{"compound": "monoclinic Yb2NiAg2Zn4", "space_group": "Cm, #8", "method": "r²SCAN", "mean atomic volume [Å³ per atom]": 17.2}
{"compound": "trigonal Ca2MgP2", "space_group": "P3m1, #156", "method": "r2SCAN+rVV10", "mean atomic volume [Å³ per atom]": 24.0}